First-principles data

RPBE//r²SCAN+rVV10 predicts that initially bare Ag(111), after adsorbing 3.5 Br per nm² (0.86 nm² cell) (remark: r2SCAN+rVV10 missed its lab check on level shifts) has a surface work function of 5.09 eV and a work function shift with respect to the unmodified surface of 0.83 eV.
r²SCAN+rVV10 gives ruthenium (10-10) surface, bare before adsorption, with 17.4 × 10¹⁴ Cl atoms/cm² adsorbed (0.92 nm² cell) (remark: a rebuilt layer, which a real surface needn't reach; its electronic state is in doubt; r2SCAN+rVV10's magnetism here may be an artefact; this method missed its lab check on level shifts) a surface work function of 6.51 eV and a work function shift with respect to the unmodified surface of 1.65 eV.
PBEsol on rescaled r²SCAN geometries predicts that a free-standing (100) nanofilm (thickness 1.1 nm) of CuAl2 (copper dialuminide) (I4/mcm) (11 atomic layers, both faces Al-terminated and cut 1.09 Å above the next Al layer, with 3.5 Cl atoms/nm² adsorbed in an ordered layer on the top face) (remark: this method missed its lab check on elements' work functions; partly reconstructed from the ideal cut) has an average work function of the top and bottom surfaces of 4.82 eV.
PBEsol on rescaled r²SCAN geometries predicts that a freestanding NW (wire axis ∥ [2-1-10], D = 0.64 nm) of Re (rhenium) (P6_3/mmc) (6 atoms per repeat) (remark: this method missed its lab check on elements' work functions) has a Φ of 4.40 eV.
r²SCAN+rVV10 gives lone rhenium atom on a free-standing one-layer 1T-TiS2 membrane with one missing S atom in the top face (where it lands from above, in a periodic sheet of 47 atoms) a WF, atom side of 5.63 eV.
r²SCAN+rVV10 gives S-adsorbed NiSi(010) (3.5 atoms/nm² on the bare surface, Pnma setting with b shortest) (1.13 nm² cell) (remark: a rebuilt layer, which a real surface needn't reach; the starting surface has a lower form) a surface work function of 4.96 eV and a work function shift with respect to the unmodified surface of 0.17 eV.
RPBE on rescaled PBEsol geometries predicts that a free-standing (10-10) nanofilm (thickness 2.98 nm) of Co (cobalt) (P6_3/mmc) (28 atomic layers, both faces Co-terminated and cut 0.71 Å above the next layer) (remark: this method missed its lab check on elements' work functions) has a Φ of 4.51 eV.
r2SCAN meta-GGA predicts that a freestanding NW (wire axis ∥ [111], D = 0.59 nm) of Mo3Si (trimolybdenum silicide) (Pm-3n) (16 atoms per repeat, as Mo12Si4) (remark: this method missed its lab check on elements' work functions; magnetic here, unlike the bulk, perhaps spuriously; counted from a Fermi level inside its gap) has a Φ of 3.77 eV.
r²SCAN on rescaled PBEsol geometries predicts that a free-standing (111) nanofilm (thickness 0.68 nm) of Pt (platinum) (Fm-3m) (3 atomic layers, with 7.5 F atoms/nm² adsorbed in an ordered layer on the top face) (remark: this method missed its lab check on elements' work functions) has an average work function of the top and bottom surfaces of 6.45 eV.
r2SCAN meta-GGA gives a free-standing (0001) nanofilm (thickness 0.22 nm) of TaSi2 (tantalum disilicide) (P6_222) (1 atomic layer) (remark: this method missed its lab check on elements' work functions; the relaxation wasn't fully converged; magnetic here, unlike the bulk, perhaps spuriously; the density wasn't fully converged) a Φ of 4.14 eV.
PBEsol on rescaled r²SCAN geometries gives a freestanding NW (wire axis ∥ [10-10], D = 0.74 nm) of Al3Pd2 (P-3m1) (20 atoms per repeat, as Al12Pd8) (remark: this method missed its lab check on elements' work functions; partly reconstructed from the ideal cut; a lower structure may have been missed) a Φ of 4.38 eV.
PBEsol on rescaled r²SCAN geometries gives a freestanding NW (wire axis ∥ [001], D = 0.75 nm) of Al3Ti (titanium trialuminide) (I4/mmm) (D022 structure, 24 atoms per repeat, as Al18Ti6) (remark: this method missed its lab check on elements' work functions; partly reconstructed from the ideal cut) a Φ of 3.86 eV.
r2SCAN meta-GGA predicts that a freestanding NW (wire axis ∥ [110], D = 1.71 nm) of TiAl (titanium aluminide) (P4/mmm) (indices of the four-atom cell, 40 atoms per repeat, as Al20Ti20) (remark: this method missed its lab check on elements' work functions; magnetic here, unlike the bulk, perhaps spuriously) has a Φ of 4.19 eV.
r2SCAN meta-GGA gives a free-standing (001) nanofilm (thickness 0.55 nm) of ZrSi2 (zirconium disilicide) (Cmcm) (3 atomic layers) (remark: this method missed its lab check on elements' work functions) a Φ of 4.30 eV.
rev-vdW-DF2//r²SCAN+rVV10 gives iridium (100) surface, bare before adsorption, with 3.4 × 10¹⁴ O atoms/cm² adsorbed (1.18 nm² cell) (remark: r2SCAN+rVV10 missed its lab check on level shifts) a surface work function of 6.08 eV and a work function shift with respect to the unmodified surface of 0.27 eV.
PBEsol on rescaled r²SCAN geometries predicts that a free-standing 1.84 nm thick (100) film of NbP (I41md) (11 atomic layers) (remark: this method missed its lab check on elements' work functions) has a Φ of 4.64 eV.
rev-vdW-DF2 gives a CH overlayer on Al-terminated D023-ZrAl3(110) (1.47 nm² cell) (remark: the surface itself rearranges) a φ (coverage 10.2 nm⁻²) of 4.28 eV and a Δq_Bader per adsorbate (mean, negative for electron gain) at 10.2 nm⁻² of -1.99 e.
RPBE on rescaled r²SCAN geometries predicts that a free-standing (01-12) nanofilm (thickness 1.06 nm) of Al3Pt2 (P-3m1) (15 atomic layers) (remark: this method missed its lab check on elements' work functions) has a Φ of 4.49 eV.
PBEsol on rescaled r²SCAN geometries predicts that a free-standing 1.07 nm thick (111) film of ScAl (Pm-3m) (11 atomic layers, both faces Al-terminated) (remark: this method missed its lab check on elements' work functions) has a Φ of 4.57 eV.
r2SCAN meta-GGA gives a free-standing 0.57 nm thick (001) film of TaP (I41md) (4 atomic layers, unlike faces with the top one Ta-terminated, with 9 N atoms/nm² adsorbed in an ordered layer on the top face) (remark: this method missed its lab check on elements' work functions) an average work function of the top and bottom surfaces of 6.24 eV.
r²SCAN+rVV10 predicts that tantalum (110) surface, bare before adsorption, with 26.1 × 10¹⁴ O atoms/cm² adsorbed (0.92 nm² cell) (remark: a rebuilt layer, which a real surface needn't reach; this method missed its lab check on level shifts) has a surface work function of 5.05 eV and a work function shift with respect to the unmodified surface of 0.11 eV.
r2SCAN meta-GGA gives a free-standing (100) nanofilm (thickness 1.1 nm) of TaN (tantalum mononitride) (Fm-3m) (5 atomic layers) (remark: this method missed its lab check on elements' work functions) a Φ of 2.84 eV.
r²SCAN+rVV10 predicts that niobium (110) surface, bare before adsorption, with 9.8 × 10¹⁴ F atoms/cm² adsorbed (0.92 nm² cell) (remark: this method missed its lab check on level shifts) has a surface work function of 4.65 eV and a work function shift with respect to the unmodified surface of -0.04 eV.
PBEsol on rescaled r²SCAN geometries predicts that a free-standing (001) nanofilm (thickness 0.61 nm) of PdSi (palladium monosilicide) (Pnma) (8 atomic layers, both faces Si-terminated and cut 0.73 Å above the next Pd layer) (remark: this method missed its lab check on elements' work functions) has a Φ of 4.62 eV.